First-principles data

Task: estimate the r2SCAN result for Ti2Ni9Pd [#123].
Answer: average net Bader charge per Ti atom 1.45 e, average net Bader charge per Ni atom -0.28 e and average net Bader charge per Pd atom -0.39 e

Task: estimate the r2SCAN result for Y2Cu3Ag [#99].
Answer: average net Bader charge per Y atom 1.57 e, average net Bader charge per Cu atom -0.76 e and average net Bader charge per Ag atom -0.85 e

Q: What does r2SCAN give for LiNd2IrO6 [#14]?
A: The average net Bader charge per Li atom is 0.90 e, the average net Bader charge per Nd atom is 2.22 e, the average net Bader charge per Ir atom is 1.95 e and the average net Bader charge per O atom is -1.22 e.

Q: What does r2SCAN give for Ta2C [P-31m]?
A: The average net Bader charge per Ta atom is 1.05 e and the average net Bader charge per C atom is -2.11 e.

Task: estimate the r2SCAN result for MgTiIrPt [#216].
Answer: average net Bader charge per Mg atom 1.62 e, average net Bader charge per Ti atom 1.62 e, average net Bader charge per Ir atom -1.66 e and average net Bader charge per Pt atom -1.58 e

Task: estimate the r²SCAN+rVV10 result for La4RuCl5 [#12].
Answer: average net Bader charge per La atom 1.54 e, average net Bader charge per Ru atom -2.13 e and average net Bader charge per Cl atom -0.80 e

Q: What does r2SCAN give for NbW2Mo8 [#12]?
A: The average net Bader charge per Nb atom is 0.72 e, the average net Bader charge per W atom is -0.16 e and the average net Bader charge per Mo atom is -0.05 e.

Q: What does r2SCAN give for BiU3N4 [P4/mmm]?
A: The average net Bader charge per Bi atom is -0.92 e, the average net Bader charge per U atom is 2.24 e and the average net Bader charge per N atom is -1.45 e.